DFT results

Compound  Symmetry  Theory  Nearest neighbours (C–H) [Å]  Nearest neighbours (C–O) [Å]  Nearest neighbours (O–N) [Å]  Nearest neighbours (C–C) [Å]  Nearest neighbours (C–N) [Å]
C17H16N2O5  Cc  r²SCAN+rVV10  1.08  1.21  1.23  1.38  1.41